First-principles data

1. H_O (one H on an O site) in amorphous InGaZnO₄, charge +1, with H bonded to In at 1.81 Å, In at 2.21 Å, and 2.70 Å from the nearest O: r²SCAN (remark: a learned potential made the glass; this method's wavenumbers just missed their lab check) highest harmonic wavenumber of H 1430 cm-1, net charge on H by Bader partitioning -0.45 e
2. reaction CH3NCH* → CH3N* + CH* on Si/Ti-terminated C54-TiSi2(131) (axes a < b < c): optB88-vdW//rev-vdW-DF2 (remark: the same calculation in rev-vdW-DF2 missed its lab check; the surface itself rearranges) intrinsic activation energy of the surface step, from the adsorbed reactant 1.17 eV
3. a (001) superlattice of rutile TiO2 and GeO2, 2 and 2 cation planes in turn, stress-free, space group P-421m, the ideal rutile cell's axes a ≤ b, single domain at 0 K and fixed strain: GGA-PBEsol (remark: the same calculation in r2SCAN+rVV10 missed its lab check; undoped rutile TiO2 comes out much too soft) relative permittivity perpendicular to the layers, evaluated between ±1 MV/cm 31.1, out-of-plane ΔP at E = 1 MV/cm 2.67 μC/cm², stored energy density ∫E dP from 0 to 1 MV/cm normal to the layers 1.33 J/cm³
4. β-Si3N4 (P63/m), Mn on Si's site, net spin 2 μB at charge +1 and 3 μB at charge 0: HSE06 + one-dimensional multiphonon theory (remark: such values missed their lab check badly, and real capture can be far faster) hole-capture cross section of the 0 charge state at room temperature, direct multiphonon process 5.4e-15 cm², hole-capture cross section of the 0 charge state at 150 K, direct multiphonon process 7.9e-15 cm², hole-capture cross section of the 0 charge state at 450 K, direct multiphonon process 4e-15 cm², hole trapping coefficient at room temperature via direct multiphonon emission, trap charge state 0 prior to capture 6.2e-08 cm³/s, activation energy of the hole capture cross section near 300 K for charge state 0 -0.02 eV
5. adsorbate-free IrO₂(110), etch step XeF2(g) → F (on 1 Ir) + XeF (near the surface, with no covalent bond to it) (XeF2 breaking its Xe-F bond), 1.20 nm² cell: r2SCAN+rVV10 (remark: not checked against measurements; no saddle was found) energy barrier from the start of the reaction path 0.00 eV
6. bare α-quartz SiO2(0001), closed by siloxane bridges, band of the scissor of CH2 bonded to C and N (mixed with the antisymmetric deformation of CH3 bonded to N; antisymmetric deformation of CH3 bonded to C; the lower in wavenumber of 2 such; one mode per cell) at the reacting site after the step Hf(NEtMe)4 → Hf(NEtMe)3* + NEtMe*, 1.4 nm² cell: r2SCAN+rVV10 (remark: such values missed their lab check in r2SCAN+rVV10; the product may have lower forms) ω_harm 1458 cm-1
7. β-Ga2O3 (C2/m), F on O's site next to Mg on Ga's site, in its lowest form at each charge: HSEsol (remark: not checked against measurements) lowest eigenvalue of the elastic dipole tensor in charge state 0 (positive for lattice expansion) 3.1 eV, middle principal value of the elastic dipole tensor Pij at q = 0 (positive = expands the crystal) 3.8 eV, largest principal value of the elastic dipole tensor in charge state 0 (positive for lattice expansion) 5.4 eV
8. the gas-phase dissociative electron attachment e⁻ + NEt → H2CN⁻ + CH3, parent molecule: ethylnitrene: PBE0-D3(BJ)//ωB97X-D3(BJ) (remark: not checked against measurements) reaction threshold energy from thermochemistry at 0 K 0.67 eV
9. Si(111), with one H on each top Si atom, etch step (*Si)3SiBr + Br(g) → (*Si)2SiBr2 + *Si• (Br• breaking the Si-Si back bond), 1.15 nm² cell: rev-vdW-DF2//r2SCAN+rVV10 (remark: r2SCAN+rVV10 missed its lab check on barriers; a barrierless path may exist; its electronic state is in doubt; semilocal DFT tends to lower or remove radicals' barriers; the etchant has already bound at the start; the saddle may be that of another motion; without the halogen atom's spin-orbit coupling) transition state energy with respect to the separated reactants -0.52 eV
10. 8-formula-unit BaTiO₃ perovskite supercell with 4 Hf substituted for Ti, one quasi-random cell, stress-free, space group Cc, pseudocubic axes a ≤ b ≤ c, single domain at 0 K and fixed strain: r2SCAN+rVV10 with PBEsol's Born charges and ε∞ (remark: this method missed its lab check; the cell is polar, so this may be a frozen ferroelectric's response) secant permittivity along c between ±1 MV/cm 49.1, dielectric polarization induced by a c-axis bias of 1 MV/cm of the stiffer polarity 4.10 μC/cm², energy-storage density W at E = 1 MV/cm (E ∥ c, stiffer polarity) 1.99 J/cm³, dielectric polarization induced by a c-axis bias of 1 MV/cm of the softer polarity 4.43 μC/cm², energy stored per unit volume at 1 MV/cm with the field along c in the more easily polarised sense 2.21 J/cm³
11. reactant complex of the gas-phase reaction Si(OCH3)3(CH2CH2CH3) + cyclo[NHSiH2NHSiH2] → Si(OCH3)2(CH2CH2CH3)(cyclo[NSiH2NHSiH2]) + CH3OH, singlet; second reactant: a molecular model of a silazane ring of two Si; surface modeled: silicon nitride: ωB97X-D3(BJ) (remark: a structure keeps a stray imaginary mode) relative entropy at 298 K and 1 bar (vs. separated reactants) -154.7 J/(mol K)
12. gas-phase dissociative electron attachment e⁻ + Ni(EtCp)2 → Ni(EtCp) + EtCp⁻: B2GP-PLYP-D3(BJ)//ωB97X-D3(BJ) (remark: not checked against measurements) reaction threshold energy from thermochemistry at 0 K 1.36 eV
13. Cu5As2 (Ibam), r2SCAN structure, axes c < a < b: HSE06 + Boltzmann transport with a constant mean free path (remark: the same calculation in r2SCAN missed its lab check) apparent carrier density 1/(e·abs(⟨RH⟩)) at 295 K 5.56 ×10²² cm⁻³, ratio of Hall mobility to mean free path (in nm) at 295 K 0.750 cm2/V·s
14. reaction TiCl4* + Al* → TiCl3* + AlCl* on Al-terminated γ-TiAl(110): rev-vdW-DF2 (remark: this method missed its lab check; the saddle is only one stage's, and another may be higher; DFT didn't follow the whole path) reaction barrier referenced to the separately adsorbed reactants 0.17 eV
15. Ru (P63/mmc), in shear on (0001) along [1-100], other stresses relaxed: r²SCAN (remark: not checked against measurements) engineering shear strain at peak shear stress 12.2 %
16. 4H-silicon carbide (P6₃mc), S incorporated on the C sublattice, on the hexagonal site of C, net spin 1 μB at charge +1 and 0 μB at charge 0: HISS (remark: such values missed their lab check) E_rel (q = +1, from the q = 0 geometry) 0.68 eV, Huang–Rhys factor S for relaxation in charge state +1 from the geometry of charge state 0 12, ħω_eff, charge state q = +1, along the +1/0 configuration coordinate 54 meV, E_rel (q = 0, from the q = +1 geometry) 0.46 eV, Huang–Rhys factor S for relaxation in charge state 0 from the geometry of charge state +1 7.2, ħω_eff, charge state q = 0, along the +1/0 configuration coordinate 57 meV